gaseous CH3CH2CHNHCH(CH3)CH2CH3; ωB97M-V//ωB97X-D3(BJ) (remark: not checked against measurements); adiabatic IE: 4.93 eV
gas-phase release of a singly charged hydrogen cation from SiHFBr⁺ to form SiFBr; ωB97M-V//ωB97X-D3(BJ) (remark: not checked against measurements); dissociation energy at 0 K: 7.36 eV
zincblende gallium(III) arsenide [F-43m], Zn in an interstitial position (Zn(i)), defects of charge +2 at 1 × 10²⁰ cm⁻³, no scattering by free electrons or holes; PBEsol (partly with r2SCAN force constants) + T-matrix and Boltzmann transport (remark: the same calculation in r2SCAN missed its lab check on dopants that give free carriers; the defect's scattering is probably a little low); LTC at 300 K with the defect modelled as massless and altering only the interatomic force constants: 24.3 W m-1 K-1
gaseous Al(NCO)3⁺, doublet, cation of: tris(isocyanato)aluminium; ωB97X-D3(BJ); shortest distance from the central aluminum atom to a ligand nitrogen atom: 1.693 angstrom; max. central atom-ligand distance d(Al-N): 1.778 angstrom; N-Al-N bond angle (min.): 92 deg; largest N–Al–N bond angle: 134 deg
4H-carborundum, Si-site Be (Be(Si)), at a hexagonal (h) Si lattice site, total spin moment 1 μB in the -1 charge state and 0 μB in the -2 charge state; HISS (remark: such values missed their lab check); lattice relaxation energy in charge state -1, starting from the relaxed structure of charge state -2: 0.73 eV; mean number of phonons emitted (Huang–Rhys factor) on relaxing in charge state -1 from the charge -2 geometry: 12; 1D effective phonon energy ħΩ, charge -1, -1/-2 CCD: 56 meV; lattice relaxation energy in charge state -2, starting from the relaxed structure of charge state -1: 0.90 eV; mean number of phonons emitted (Huang–Rhys factor) on relaxing in charge state -2 from the charge -1 geometry: 12; 1D effective phonon energy ħΩ, charge -2, -1/-2 CCD: 74 meV
elemental silicon-I, vacancy adjacent to H in an interstitial position (Va(Si)–H(i)), charge 0, spin 1/2, about Cs symmetry, nucleus: Si with 4 Si at 2.35 to 2.36 Å, 5.89 Å from the atom with the most spin; HSE06 (remark: the isotropic part lacks core polarization); isotropic ²⁹Si hyperfine parameter A_iso: -12.0 MHz; b(²⁹Si) (A∥ = a + 2b): -1.94 MHz
gaseous TaHF2⁻, doublet, anion of: difluorohydridotantalum; ωB97X-D3(BJ); ZPVE: 0.224 eV
reactant complex of the gas-phase reaction Ru(C2H5)Cp(CO) + Si(OH)2(OSiH3)2 → RuH(OSi(OH)(OSiH3)2)(C2H5)Cp(CO), singlet; second reactant: a molecular model of a geminal silanol; surface modeled: silica; r2SCAN-D4//ωB97X-D3(BJ) (remark: not checked against measurements); enthalpy change from the free reactants at 298 K: -42.2 kJ mol⁻¹
gaseous Si(SiH3), name: (silyl)silicon; ωB97M-V//ωB97X-D3(BJ) (remark: not checked against measurements); vertical ionization energy: 7.61 eV; vertical electron affinity EA_v: 1.51 eV; adiabatic electron affinity EA_ad: 1.65 eV; VDE of the anion: 1.74 eV
a-In-Zn-O (cation ratio In:Zn = 1:5), O atom (bonded to 1 In and 3 Zn at 1.92 to 2.11 Å), quenched structure 1, no defects; r2SCAN with semicore states (remark: such values missed their lab check; a learned potential made the glass); ¹⁷O NMR quadrupolar coupling parameter C_Q: -1.93 MHz
unsupported 6-cation-layer HfO2 (101) slab cleaved from the tetragonal P42/nmc phase, indexed on a 3.6 × 3.6 × 5.2 Å cell, bare, doped with 1 Ce for Hf per 45 Å² cell, dopants in the second cation layer; one-shot HSE06 on r2SCAN+rVV10 orbitals and geometries (remark: not checked against measurements; the doped film is only metastable; the k-mesh can miss a band edge); depth of the valence band maximum below the vacuum level of the face near the dopants: 7.91 eV; IP (far surface): 7.90 eV; depth of the conduction band minimum below the vacuum level of the face near the dopants: 3.46 eV; E_EA at the face opposite the dopant side: 3.45 eV; calculated band gap (counting any surface states): 4.45 eV
bulk diffusion of C in fcc Ag; RPBE (remark: the same calculation in r2SCAN missed its lab check); overall diffusion activation energy (migration plus any defect formation): 0.71 eV
Cl on O's site in amorphous InGaZnO4, at an O site originally bonded to Ga at 1.93 Å, Zn at 1.95 Å, Ga at 1.97 Å, Fermi level at the conduction band minimum, against ½Cl2 and ½O2; HSE06 (remark: a learned potential made the glass; not checked against measurements; one site in one model); E_form, charge state +1: 0.88 eV
(100)-oriented Si0.5Ge0.5 with a bare surface (tilted dimers, p(2×2) superstructure), surface Si atom (bonded to Si and 2 Ge, and to Cl of the adsorbate; 0.4 Å below the adsorbate-free surface's top heavy atom) beside reacted MoO2Cl2 (split into ClMoO2 (on Ge and Si) and Cl (on Si)), at a coverage of 0.82/nm²; HSE06 ΔSCF on r2SCAN+rVV10 geometries (remark: its lab check passed, but had no case like this; one random arrangement of the alloy; other products may be lower); Si 2p3/2 XPS binding energy referred to the vacuum level of the surface before adsorption and calibrated to a single measured peak: 104.71 eV; Si 2p3/2 core-level shift with respect to the substrate line: 0.49 eV
the gas-phase protolysis TiI4 + CH3CH(CH3)OH → Ti(CH3CH(CH3)O)I3 + HI; ωB97X-D3(BJ); r_Ti–O (new bond in product 1): 1.71 angstrom; Ti-O Mayer BO (bond formed, product 1): 1.24; charge on Ti in the first product from Hirshfeld population analysis: 0.30 e; H-I bond length in the second product (bond formed by the reaction): 1.61 angstrom; Mayer bond order of the new H-I bond in the second product: 0.99
fluorinated (001)-oriented m-HfO2 slab with 7.6 bridge-bonded F atoms per nm², reacted SiMe3Cl (split into C3H9Si (on O) and Cl (on Hf)), at a coverage of 0.95/nm²; r2SCAN on r2SCAN+rVV10 geometries (remark: one of several forms of this termination; the surface is metastable, as it has a lower form; other products may be lower); ΔVL on adsorption with respect to the adsorbate-free substrate: -0.31 eV
an isolated pair of neutral Ti and Au atoms, lowest electronic state found, head-on collision, by centre-of-mass energy; scalar-relativistic PBE0 (remark: not checked against measurements); minimum internuclear distance at a collision energy of 1000 eV: 0.641 angstrom; minimum internuclear distance at a collision energy of 3000 eV: 0.4568 angstrom
isolated system of one neutral neon atom and one neutral rhenium atom, head-on impact, CM-frame energies, lowest electronic state obtained; scalar-relativistic PBE0 (remark: not checked against measurements); minimum internuclear distance at a collision energy of 300 eV: 0.721 angstrom; minimum internuclear distance at a collision energy of 1000 eV: 0.515 angstrom; minimum internuclear distance at a collision energy of 3000 eV: 0.3523 angstrom
methylated amorphous SiO2 with 2.8 Si-CH3/nm² and 1.4 OH/nm² (model of SiOCH), reaction Mo(C6H6)2 → Mo(C6H6)* + C6H6, 1.45 nm² supercell; HSE06-D3(BJ)//r2SCAN+rVV10 (remark: not checked against measurements; a structure isn't fully relaxed; one patch of a glass that a learned potential made; the slab may have a lower form); reaction energy including product desorption, relative to the separated reactants: 2.03 eV
vacancy-compensated Ca-doped Pca2₁ ZrO2, Ca on 3.12% of cation sites and vacancies on 1.56% of O sites, (001) thin film, in-plane biaxial strain -3%, one Zr31CaO63 quasirandom supercell, homogeneous ferroelectric switching with the path passing through the tetragonal polymorph; HSE06 on r2SCAN+rVV10 geometries; calculated band gap (at the transition state): 5.30 eV
adsorbed AlF(N(CH3)2)2 on the aluminum-terminated (110) surface of Al3Ta; RPBE//rev-vdW-DF2 (remark: the same calculation in rev-vdW-DF2 missed its lab check); adsorption energy (negative values indicate binding): -1.66 eV; ΔE_f (vs. Al(s), CH4(g), NH3(g), HF(g), H2(g)): 1.32 eV
isolated system of one neutral silicon atom and one neutral tellurium atom, lowest-lying state found, unrestricted orbitals; scalar-relativistic r2SCAN (remark: spin-contaminated, so the true ground state's may differ); N_α − N_β at R = 0.4 Å: 0.00
gas-phase ion-pair formation e⁻ + ReO(NMe2) → ReO⁻ + NMe2⁺ + e⁻; ωB97M-V//ωB97X-D3(BJ) (remark: not checked against measurements; a ground state's spin is unsure; the ion is taken intact, though it has a lower isomer); thermodynamic threshold (T = 0 K): 11.09 eV
BaPd2Sb2 [P4/nmm], r2SCAN structure; PBEsol; G/A (ballistic) across (001): 0.171 ×10¹⁵ S/m²; G/A (ballistic) across (100): 0.515 ×10¹⁵ S/m²; G/A (ballistic) across (110): 0.517 ×10¹⁵ S/m²; G/A (ballistic) across (101): 0.481 ×10¹⁵ S/m²; G/A (ballistic) across (111): 0.497 ×10¹⁵ S/m²
wz-AlN, stress-free, uniform polarization reversal through the layered hexagonal structure; PBEsol (remark: the same calculation in r2SCAN+rVV10 missed its lab check; real films switch at far lower fields); intrinsic E_c from the steepest slope of the path (forward): 28.2 MV/cm; ideal coercive field from the steepest point of the switching energy profile, backward: 27.9 MV/cm
the aqueous cleavage of the Ti-N bond of Ti(OH)3-NH2 (a cluster model of the oxidised surface of a nitride of Ti) by F⁻, 3 further explicit waters, etchant at 1 mol/L, a path on which the metal first binds the new group; ωB97M-V/SMD//B3LYP-D4 (remark: this method missed its lab check; the change with temperature is unreliable; the metal has fewer neighbors than in many solids, so may react far more easily than its film; the metal may hold too few waters; ωB97M-V's barriers on metals are below measured ones); free energy of activation ΔG_act (80 °C, max. rise from reactants or any prior minimum): 27.4 kJ mol⁻¹; base-10 logarithm of the per-bond Eyring rate in s⁻¹ at 80 °C and an etchant concentration of 1 mol L⁻¹: 8.8
γ''-NbNi3 [I4/mmm]; PBEsol + Boltzmann transport with electron-phonon scattering (remark: the same calculation in r2SCAN missed its lab check); electrical resistivity due to phonon scattering at 295 K, current along a: 8.94 micro-ohm cm; electron-phonon resistivity at 295 K along [001]: 16.7 micro-ohm cm; electron-phonon resistivity ρ_e-ph at 295 K (inverse of the orientationally averaged conductivity): 10.6 micro-ohm cm; phonon-limited electron mean free path at 295 K, calculated as ρλ divided by the phonon-limited resistivity: 12.3 nm
hexafluoroacetylacetone (enol) adsorbed on bare monoclinic ZrO2(-111), non-dissociative adsorption, θ = 0.75 nm⁻²; r2SCAN+rVV10 (remark: at best metastable, as a reacted form is lower in r2SCAN+rVV10); shortest adsorbate–surface O–Zr distance: 2.13 angstrom; shortest adsorbate–surface F–Zr distance: 2.48 angstrom; shortest adsorbate–surface C–O distance: 1.39 angstrom; maximum change in C–C bond length upon adsorption: 0.134 angstrom; largest change in d(C–O) from the free to the adsorbed molecule: 0.133 angstrom; largest change in d(C–F) from the free to the adsorbed molecule: 0.071 angstrom
freestanding rutile-type SnO2 (P42/mnm) nanosheet with (100) faces and a thickness of 8 cation layers, adsorbate-free; r2SCAN+rVV10 (remark: not checked against measurements); bond length averaged over cation layer 1 as counted from each of the two surfaces: 2.046 angstrom; bond length averaged over cation layer 2 as counted from each of the two surfaces: 2.061 angstrom; bond length averaged over cation layer 3 as counted from each of the two surfaces: 2.062 angstrom; bond length averaged over cation layer 4 as counted from each of the two surfaces: 2.062 angstrom
polar orthorhombic (Pca21) HfO2 with Lu on 18.8% of the cation sites and compensating vacancies on 4.69% of the O sites, stress-free, one quasi-random Hf26Lu6O61 cell; PBEsol (remark: not checked against measurements; the polar phase is strongly distorted; a more distorted form of the stress-free polar phase is lower); K_VRH: 201 GPa; isotropic aggregate shear modulus, (G_V + G_R)/2: 83 GPa
adsorbate-free W(110) against non-crystalline Si3N4 with 4.3 NH2 and 4.3 NH per square nanometre, initial uptake of tetraisopropoxohafnium after the inhibitor acetylacetone (enol) (100 Pa; a full layer wherever it stays), precursor pressure of 10 Pa; transition-state theory on rev-vdW-DF2//r2SCAN+rVV10 (no better than guessing on published processes) (remark: this method missed its lab check on sticking probabilities; first steps on ideal surfaces, not a film's selectivity; one patch of a glass that a learned potential made; the slab has a lower form; this approach missed its lab check on selectivity; uptake on W(110) may be too high); log10(R_W(110)/R_Si3N4) for uptake at 150 °C: -26.8; log10(R_W(110)/R_Si3N4) for uptake at 250 °C: -22.2; log10(R_W(110)/R_Si3N4) for uptake at 350 °C: -18.7
zincblende aluminium arsenide, Al-site P (P(Al)), charge state 0, 1×10²⁰ defects per cm³; r2SCAN + T-matrix and Boltzmann transport (remark: this method missed its lab check); ⟨τ_ph-def⁻¹⟩ at 0.5 THz (mass difference only): 4.4e-05 ns⁻¹; ⟨τ_ph-def⁻¹⟩ at 1 THz (mass difference only): 0.00080 ns⁻¹; ⟨τ_ph-def⁻¹⟩ at 1.5 THz (mass difference only): 0.0050 ns⁻¹; ⟨τ_ph-def⁻¹⟩ at 2 THz (mass difference only): 0.023 ns⁻¹; ⟨τ_ph-def⁻¹⟩ at 3 THz (mass difference only): 0.24 ns⁻¹; ⟨τ_ph-def⁻¹⟩ at 4 THz (mass difference only): 0.21 ns⁻¹